Compound, Symmetry, Method, Atomic volume [Å³/atom]
anti-K2NiF4-type Ba4As2O, -, r²SCAN+rVV10, 32.5
cubic TaRh3H, Pm-3m, r2SCAN, 12.0